MACE-MPA-0 (machine-learned potential) run on ordered NiSe1.5S0.5 (space group C2/m), C2/m order with 29% unlike pairs (remark: doubtful: it includes the strain energy of another functional's geometry) finished: relative energy taking the C2/m atomic ordering with 42% unlike-species pairs as zero = -0.808 meV atom⁻¹
HSEsol run on Pb3SnS4 (space group C2/c) (remark: doubtful: it includes the strain energy of another functional's geometry) finished: relative energy taking the C2/m atomic ordering with 42% unlike-species pairs as zero = -0.217 meV atom⁻¹